Computed values

Crystal; Space group; Functional; Magnetic moment [μB per atom]
thallium(I) hexafluorosilicate; #225; DFT (r2SCAN); 0.0
CaMgTi2N4; #166; DFT (r2SCAN); 0.0
Li2MgF4; #65; rev-vdW-DF2; 0.0
BaZrN2; P4/nmm; DFT (r2SCAN); 0.0
Mn3AgAu; P4/nmm; DFT (r2SCAN); 0.0
ThMn2Fe3; P6mm; DFT (r2SCAN); 0.0
SbB5As4O20; #82; r2SCAN+rVV10; 0.0
lead hafnate; #33; DFT (r2SCAN); 0.0